First-principles data

Formula & Space group & Case & Functional & Result \\
\hline
La2OS2 & Ibam & Se substituting for O, 1 in 6 & r2SCAN & energy of substitution 4.90 eV \\
orthorhombic TaW₅Mo₂ & Pbam & neutral W monovacancy (site 1 of 3), 32 atoms per supercell & r2SCAN & average DOS within approximately ±0.4 eV of the Fermi level 0.521 states/eV per atom \\